## beta-MoGe2 [I4/mmm]
OFR2 results
near-Fermi-level density of states (DOS, window half-width ≈ 0.2 eV): 0.202 states/eV per atom
average Fermi velocity: 4.004 10⁵ m/s